Simulation summary

compound & symmetry & system & functional & calculated band gap [eV] & lab value \\
\hline
SrPd & R-3m & - & DFT (PBEsol) & 0.00 & - \\
RbCd3ZnPAs2 & Pmm2 & on the lattice of RbMg3ZnPAs2 & HSE06 hybrid DFT & 0.89 & - \\
LuInS$_{2}$ & No. 160 & with the lattice vectors of LuInSe$_{2}$ & r2SCAN0 & 2.63 & - \\
Zr$_{2}$N & No. 141 & - & HSE12s+SOC & 0.00 & - \\
akimotoite (MgSiO3) & R-3 & +1.5% uniaxial strain along [1-100] & DFT (PBEsol) & 5.87 & unstrained MgSiO3 (enstatite, Pbca): band gap = 8.8 eV (300 K, normal-incidence specular reflectance) \\
YCoH6 & R-3m & - & vdW-DF2 & 1.57 & - \\
VCu2 & Cmcm & on the lattice of VAu2 & HSEsol & 0.00 & - \\
Zn$_{2}$SiO$_{4}$ & No. 65 & - & HSE06 hybrid DFT & 3.78 & Zn2SiO4 (willemite, R-3): band gap = 5.4 eV \\
HfZr$_{4}$S$_{3}$Se$_{7}$ & No. 156 & +3% [11$\bar{2}$0] uniaxial strain & HLE17 & 0.75 & - \\
Y2RuNiZn & Imm2 & +2% biaxial strain in the (001) plane, other dimensions held & HSE06 hybrid DFT & 0.00 & - \\
α-quartz GeO$_{2}$ & No. 152 & ε$_{biax}$ = -1.5% in the (0001) plane & r2SCAN+D3(BJ) & 4.26 & unstrained GeO2 (hexagonal, quartz type, P3121): band gap = 6.6 eV \\
MgZnO2 & Cmmm & -1.5% biaxial strain in the (001) plane & r2SCAN0 & 4.77 & Mg0.5Zn0.5O (alloy): band gap = 4.5 eV (film) \\
Hf$_{2}$Ti$_{4}$CN$_{5}$ & No. 156 & - & HSE06 hybrid DFT & 0.00 & - \\
SnSi3 & Pmmn & -4.5% uniaxial strain along [010], other dimensions held & DFT (PBEsol) & 0.00 & - \\
Li$_{2}$CdSiSeSTe$_{2}$ & No. 8 & - & HISS & 2.04 & - \\
Ti2Hg & I4/mmm & - & HSE06 hybrid DFT & 0.00 & - \\
La$_{5}$TiIn$_{2}$N$_{2}$ & No. 139 & - & HISS & 0.00 & - \\
In$_{5}$GaP$_{4}$Sb$_{2}$ & No. 21 & +1% [010] uniaxial strain & B1WC & 0.55 & - \\
CdBi$_{2}$Te$_{2}$Se$_{2}$ & No. 5 & - & WC & 0.32 & - \\
ZnPtAs & No. 216 & with the lattice vectors of MgPtAs & DFT (PBEsol) & 0.00 & - \\
TaNbGe$_{2}$Si$_{2}$ & No. 38 & - & HSE06 hybrid DFT & 0.00 & - \\
ZrRu$_{4}$Zn$_{2}$Ge & No. 123 & - & r2SCAN-L & 0.00 & - \\
Se & C2/m & - & HSE06+D3(BJ) & 0.00 & Se (P3121): band gap = 1.79 eV \\
Ca$_{3}$SeC$_{3}$ & No. 187 & ε$_{biax}$ = +2% in the (0001) plane & DD-RSH-CAM & 2.40 & - \\